crystal & space group & case & functional & remark & result \\
\hline
beryllium telluride & F-43m, no. 216 & carriers: both & a thermal average over PBEsol's bands (fitted to HSE06's, with spin-orbit coupling) & - & HSE06 hole conductivity mass m*$_{cond}$ 0.391 m_e \\
Li2In4Se4S & P-3m1 & - & r²SCAN+rVV10 & - & magnetic moment 0.00 μB per atom \\
InSnI$_{3}$ & R3c, no. 161 & - & at 0 K, r²SCAN+rVV10 & - & maximum clamped Pockels coefficient r^S 46.66 pm/V; maximum clamped electro-optic figure of merit n³r 889.0 pm/V; clamped n³r/ε in the optimal direction (ε parallel to the applied field) 12.84 pm/V \\
OsAlP & Aea2, no. 41 & - & r²SCAN+rVV10 & - & magnetic moment 0.00 μB per atom \\
Ag3Au3Ge10P12 & R3m & temperature: 900, bands: hse06, carriers: electrons, doping: 19 & AMSET without the carriers' screening of phonons (r²SCAN's bands fitted to HSE06's, with spin-orbit coupling) & - & μ$_{e}$ (AMSET, 900 K) 222 cm2/V·s; AMSET-calculated n-type mobility at 900 K along the axis with the second-highest mobility 231 cm2/V·s; Fröhlich scattering fraction for electrons in the impurity-free crystal at 900 K 93 %; intrinsic electron–polar-phonon scattering rate at 900 K 25.5 per ps; AMSET carrier mobility at an n-type doping level of 10¹⁹ cm⁻³ and T = 900 K 169 cm2/V·s; electrical conductivity at an electron concentration of 10¹⁹ cm⁻³ and 900 K (AMSET) 272 S/cm \\
Lu$_{5}$Sn$_{3}$O & P6$_{3}$/mcm, no. 193 & spin-orbit: if heavy & Ziman's formula (on r²SCAN's electron-phonon coupling, with PBEsol's spin-orbit correction) & - & d ln ρ$_{e}$-ph/dT at room temperature (r2SCAN, SOC-corrected where applicable) 0.348 % per K \\
Zn$_{3}$Al & R-3m, no. 166 & - & DFT-r2SCAN & - & current spin polarization P (majority minus minority) 0.00 %; min. plasma freq. over all directions 9.47 eV; intraband plasma frequency maximised over crystal directions 9.60 eV; resistivity–mean free path product 7.8 10⁻¹⁶ Ω m²; ρλ figure of merit along the optimum axis 7.6 10⁻¹⁶ Ω m²; ρ × λ (worst-case axis) 8.2 10⁻¹⁶ Ω m² \\
Tl3SbS3 & R3m & - & DFT-r2SCAN & - & ion-clamped dielectric constant (r²SCAN) 9.13 \\
KNbO2F2 & Pbcm & (100) surface & DFT-r2SCAN & - & surface energy 0.38 J/m2 \\
SiB$_{2}$S$_{3}$ & R-3m, no. 166 & - & DFT-HSE06 & - & computed E$_{g}$^dir 0.32 eV \\
Mg$_{5}$Al$_{7}$O$_{16}$ & P2/m, no. 10 & - & DFT-r2SCAN & the magnetic order is undecided & magnetic moment 0.04 μB per atom \\
Hf3TiN4 & R-3m & - & DFT-r2SCAN & - & density 11.95 g/cm3; energy relative to competing phases 43 meV per atom; cohesive energy 7.25 eV per atom; DOS at the Fermi level 0.32 per eV per atom \\
Ni3SiO5 & C2/m & - & DFT-r2SCAN & - & average volume per atom 9.4 A^3/atom \\
Ti$_{5}$Ga$_{2}$C$_{3}$ & R-3m, no. 166 & - & DFT-r2SCAN & - & shear modulus μ 129 GPa; E 306 GPa \\
CdIn & I4$_{1}$md, no. 109 & - & DFT-PBEsol & - & density 7.89 g/cm3; energy relative to competing phases 50 meV per atom; DOS at the Fermi level 0.38 per eV per atom \\
ScNbN & P4/mmm, no. 123 & - & DFT-PBEsol & - & E$_{form}$ -1.29 eV per atom \\